First-principles data

1. tetragonal ordered Li$_{0.8}$Na$_{0.2}$F (space group I4/mmm, No. 139), +2.25% shear deformation between [001] and [100]: HSE06+D3(BJ) calculated bandgap 10.23 eV